DFT results

1. Ca4Bi3 (I-43d): r2SCAN+rVV10 plasma frequency ωp 1.95 eV, vF,rms 2.49 ×10⁵ m/s, electrical resistivity times electron MFP 36.4 ×10⁻¹⁶ Ω m²